cubic indium(III) nitride was studied in PET-OMAD-S (machine-learned potential), where its shear modulus (Hill average) equals 51.63 GPa, its Young's modulus (Hill average) equals 136.8 GPa, its elastic constant C11 equals 169.7 GPa, its elastic constant C12 equals 110.9 GPa, its elastic constant C44 equals 75.23 GPa and its highest zone-centre vibration of the computed cell equals 556.8 cm⁻¹.

Within WC, cubic ZrNiGe (space group F-43m, #216) (same cell size and shape as TiNiGe) is found to have a calculated band gap of 0.8 eV.